DFT results

## O monovacancy close to the am-SiO2/beta-Ga2O3(-201) heterointerface, 5.1 Å into the amorphous SiO2 from interface 1, total charge 0, reaction: Si-Si + H2 → Si-H + H-Si
r²SCAN + harmonic transition-state theory results
remark: one path at one site in one model; the reactants have a lower arrangement; only H's modes are counted; no tunnelling; not checked against measurements
H/D KIE for the forward step at 125 °C: 2.0
H/D KIE for the forward step at 400 °C: 2.0